DFT results

Compound; Space group; Case; Functional; V/N [Å³ per atom]
SrPdAs; P6_3/mmc; -; r2SCAN; 23.7
MoSi3C4; P3m1; -; PBEsol; 10.9
Ga2PN; P4/mmm; -; HISS; 13.0
CdPdAu6; I4/mmm; at 6 GPa; r2SCAN; 16.8